DFT results

GGA-PBE predicts that AsFeNb in P-62m, no. 189 (spin polarisation off) has a shear modulus of 77 GPa and an E of 206 GPa.
r²SCAN predicts that Al₂Rh in Fm-3m, no. 225 has a shear modulus of 39 GPa and an E of 107 GPa.
r²SCAN gives Sr2Nb5O9 in P4/mmm a shear modulus of 109 GPa and an E of 276 GPa.
r²SCAN+rVV10 gives Au2HgP2 in Cmcm a shear modulus of 27 GPa and an E of 74 GPa.
r²SCAN predicts that LuTiVB6 in P-6m2 has a shear modulus of 231.7 GPa and an E of 524 GPa.
r²SCAN gives B₄Ge₂Mo₅Ti₅ in I4, no. 79 a shear modulus of 152 GPa and an E of 370 GPa.
r²SCAN gives AlCrMnOs in F-43m, no. 216 a shear modulus of 97 GPa and an E of 245 GPa.
r²SCAN+rVV10 predicts that GeNa₂S₃ in Cmc2₁, no. 36 has a shear modulus of 11 GPa and an E of 29 GPa.
r²SCAN predicts that NaSiB3 in R-3m has a shear modulus of 74 GPa and an E of 182 GPa.
GGA-PBE predicts that C15 Mn₂Zr in Fd-3m, no. 227 has a shear modulus of 41.8 GPa and an E of 116 GPa.
r²SCAN gives CaGe in Cmcm, no. 63 a shear modulus of 38 GPa and an E of 91 GPa.
r²SCAN predicts that B₆CrGdRe in Imm2, no. 44 has a shear modulus of 180 GPa and an E of 435 GPa.
r²SCAN predicts that Rh₂Te₄Zn in C2/m, no. 12 (spin polarisation off) has a shear modulus of 31 GPa and an E of 80 GPa.
GGA-PBE gives LiB6 in F-43m a shear modulus of 176 GPa and an E of 403 GPa.
r²SCAN+U gives CsMnF4 in P4/n a shear modulus of 20 GPa and an E of 51 GPa.
r²SCAN predicts that ScRh2Cu5Zn2 in P4/mmm has a shear modulus of 55 GPa and an E of 147 GPa.